## Fe2MoSi (space group P4/mmm)
r²SCAN results
unscreened Drude plasma frequency ħω_p: 3.66 eV
smallest eigenvalue of the unscreened plasma frequency tensor: 2.93 eV
lowest plasmon energy ħω_pl: 21.86 eV
solar absorptance αs (opaque): 41 %
visible light transmittance of a 10 nm film: 16 %
hyperbolic window width: 0.00 eV

## Y6RuZn5 (space group Cmmm)
r²SCAN results
unscreened Drude plasma frequency ħω_p: 3.16 eV
smallest eigenvalue of the unscreened plasma frequency tensor: 2.80 eV
lowest plasmon energy ħω_pl: 12.75 eV
solar absorptance αs (opaque): 45 %
visible light transmittance of a 10 nm film: 27 %
hyperbolic window width: 0.00 eV

## Sr2Ag2Al (space group C2/m)
r²SCAN results
unscreened Drude plasma frequency ħω_p: 2.99 eV
smallest eigenvalue of the unscreened plasma frequency tensor: 2.30 eV
lowest plasmon energy ħω_pl: 8.88 eV
plasmonic FOM (−Re ε/Im ε) at 633 nm: 0.74
solar absorptance αs (opaque): 34 %
visible light transmittance of a 10 nm film: 36 %

## V6MnGa (space group Pm-3)
r²SCAN results
unscreened Drude plasma frequency ħω_p: 2.80 eV
lowest plasmon energy ħω_pl: 20.40 eV
plasmonic FOM (−Re ε/Im ε) at 633 nm: 0.27
solar absorptance αs (opaque): 34 %
visible light transmittance of a 10 nm film: 17 %
average interband contribution to Im(ε) in the 800–2500 nm range: 71

## LaPd2Sn2 (space group P4/nmm)
r²SCAN results
unscreened Drude plasma frequency ħω_p: 4.70 eV
smallest eigenvalue of the unscreened plasma frequency tensor: 3.80 eV
lowest plasmon energy ħω_pl: 12.29 eV
plasmonic FOM (−Re ε/Im ε) at 633 nm: 0.48
solar absorptance αs (opaque): 42 %
visible light transmittance of a 10 nm film: 42 %

## YThAl6 (space group P-6m2)
r²SCAN results
unscreened Drude plasma frequency ħω_p: 2.99 eV
smallest eigenvalue of the unscreened plasma frequency tensor: 2.25 eV
lowest plasmon energy ħω_pl: 14.40 eV
plasmonic FOM (−Re ε/Im ε) at 633 nm: 0.09
solar absorptance αs (opaque): 34 %
visible light transmittance of a 10 nm film: 12 %

## Y6SbP2Te3 (space group C2/m)
r2SCAN+rVV10 results
unscreened Drude plasma frequency ħω_p: 2.66 eV
smallest eigenvalue of the unscreened plasma frequency tensor: 2.11 eV
lowest plasmon energy ħω_pl: 16.00 eV
solar absorptance αs (opaque): 62 %
visible light transmittance of a 10 nm film: 53 %
hyperbolic window width: 0.30 eV

## Zr3Mn2Cu (space group P4/mmm)
r²SCAN results
unscreened Drude plasma frequency ħω_p: 4.54 eV
smallest eigenvalue of the unscreened plasma frequency tensor: 3.59 eV
lowest plasmon energy ħω_pl: 15.51 eV
plasmonic FOM (−Re ε/Im ε) at 633 nm: 0.18
solar absorptance αs (opaque): 41 %
visible light transmittance of a 10 nm film: 32 %

## YRu2Ge3 (space group Cmcm)
r²SCAN results
unscreened Drude plasma frequency ħω_p: 3.21 eV
smallest eigenvalue of the unscreened plasma frequency tensor: 2.53 eV
lowest plasmon energy ħω_pl: 18.64 eV
solar absorptance αs (opaque): 50 %
visible light transmittance of a 10 nm film: 27 %
hyperbolic window width: 0.00 eV

## BaRhAg2In4 (space group R-3m)
r²SCAN results
unscreened Drude plasma frequency ħω_p: 4.69 eV
smallest eigenvalue of the unscreened plasma frequency tensor: 1.58 eV
lowest plasmon energy ħω_pl: 10.56 eV
plasmonic FOM (−Re ε/Im ε) at 633 nm: 0.25
solar absorptance αs (opaque): 41 %
visible light transmittance of a 10 nm film: 36 %

## Hf2PdCu3 (space group P4mm)
r²SCAN results
unscreened Drude plasma frequency ħω_p: 3.42 eV
smallest eigenvalue of the unscreened plasma frequency tensor: 2.00 eV
lowest plasmon energy ħω_pl: 11.86 eV
solar absorptance αs (opaque): 51 %
visible light transmittance of a 10 nm film: 23 %
hyperbolic window width: 0.00 eV

## Ta3MoMn2 (space group P4/mmm)
r²SCAN results
unscreened Drude plasma frequency ħω_p: 5.21 eV
smallest eigenvalue of the unscreened plasma frequency tensor: 4.49 eV
lowest plasmon energy ħω_pl: 22.18 eV
solar absorptance αs (opaque): 41 %
visible light transmittance of a 10 nm film: 13 %
hyperbolic window width: 0.00 eV

## Mg2Pt5GaB2 (space group P4/mbm)
r²SCAN results
unscreened Drude plasma frequency ħω_p: 4.83 eV
smallest eigenvalue of the unscreened plasma frequency tensor: 3.46 eV
lowest plasmon energy ħω_pl: 15.91 eV
plasmonic FOM (−Re ε/Im ε) at 633 nm: 0.08
solar absorptance αs (opaque): 40 %
visible light transmittance of a 10 nm film: 27 %

## Sr3Pd7Pt2 (space group R-3m)
r²SCAN results
unscreened Drude plasma frequency ħω_p: 2.57 eV
smallest eigenvalue of the unscreened plasma frequency tensor: 2.50 eV
lowest plasmon energy ħω_pl: 8.50 eV
plasmonic FOM (−Re ε/Im ε) at 633 nm: 0.15
solar absorptance αs (opaque): 41 %
visible light transmittance of a 10 nm film: 25 %

## Pt8Ga2Si (space group C2/m)
r²SCAN results
unscreened Drude plasma frequency ħω_p: 3.64 eV
smallest eigenvalue of the unscreened plasma frequency tensor: 2.72 eV
lowest plasmon energy ħω_pl: 17.92 eV
plasmonic FOM (−Re ε/Im ε) at 633 nm: 0.11
solar absorptance αs (opaque): 38 %
visible light transmittance of a 10 nm film: 21 %

## Pd6AlSe2 (space group I4mm)
r²SCAN results
unscreened Drude plasma frequency ħω_p: 2.89 eV
smallest eigenvalue of the unscreened plasma frequency tensor: 2.07 eV
lowest plasmon energy ħω_pl: 14.87 eV
plasmonic FOM (−Re ε/Im ε) at 633 nm: 0.40
solar absorptance αs (opaque): 37 %
visible light transmittance of a 10 nm film: 23 %

## Sr2Ag4Zn3 (space group Fmmm)
r²SCAN results
unscreened Drude plasma frequency ħω_p: 4.82 eV
smallest eigenvalue of the unscreened plasma frequency tensor: 4.59 eV
lowest plasmon energy ħω_pl: 9.04 eV
plasmonic FOM (−Re ε/Im ε) at 633 nm: 1.6
solar absorptance αs (opaque): 24 %
visible light transmittance of a 10 nm film: 38 %

## VW8Mo4 (space group R-3m)
r²SCAN results
unscreened Drude plasma frequency ħω_p: 6.37 eV
smallest eigenvalue of the unscreened plasma frequency tensor: 6.12 eV
lowest plasmon energy ħω_pl: 15.75 eV
solar absorptance αs (opaque): 37 %
visible light transmittance of a 10 nm film: 18 %
hyperbolic window width: 0.00 eV

## TiVZn2 (space group P4/mmm)
r²SCAN results
unscreened Drude plasma frequency ħω_p: 3.16 eV
lowest plasmon energy ħω_pl: 15.30 eV
solar absorptance αs (opaque): 43 %
visible light transmittance of a 10 nm film: 22 %
average interband contribution to Im(ε) in the 800–2500 nm range: 37

## Zr5Bi3S (space group P63/mcm)
r²SCAN results
unscreened Drude plasma frequency ħω_p: 2.74 eV
smallest eigenvalue of the unscreened plasma frequency tensor: 2.24 eV
lowest plasmon energy ħω_pl: 17.49 eV
plasmonic FOM (−Re ε/Im ε) at 633 nm: 0.16
solar absorptance αs (opaque): 43 %
visible light transmittance of a 10 nm film: 28 %

## Ba5LaIn6 (space group Immm)
r²SCAN results
unscreened Drude plasma frequency ħω_p: 2.76 eV
smallest eigenvalue of the unscreened plasma frequency tensor: 2.25 eV
lowest plasmon energy ħω_pl: 9.41 eV
plasmonic FOM (−Re ε/Im ε) at 633 nm: 0.38
solar absorptance αs (opaque): 41 %
visible light transmittance of a 10 nm film: 30 %

## Sc2Pd8Te (space group P4/mmm)
r²SCAN results
unscreened Drude plasma frequency ħω_p: 3.15 eV
smallest eigenvalue of the unscreened plasma frequency tensor: 2.96 eV
lowest plasmon energy ħω_pl: 9.05 eV
solar absorptance αs (opaque): 42 %
visible light transmittance of a 10 nm film: 15 %
hyperbolic window width: 0.00 eV

## TiNiP2 (space group P4/nmm)
r²SCAN results
unscreened Drude plasma frequency ħω_p: 3.33 eV
smallest eigenvalue of the unscreened plasma frequency tensor: 2.20 eV
lowest plasmon energy ħω_pl: 20.47 eV
solar absorptance αs (opaque): 40 %
visible light transmittance of a 10 nm film: 16 %
hyperbolic window width: 0.00 eV

## LaRuIn2 (space group Cmcm)
r²SCAN results
unscreened Drude plasma frequency ħω_p: 3.75 eV
smallest eigenvalue of the unscreened plasma frequency tensor: 2.09 eV
lowest plasmon energy ħω_pl: 12.39 eV
solar absorptance αs (opaque): 49 %
visible light transmittance of a 10 nm film: 24 %
hyperbolic window width: 0.36 eV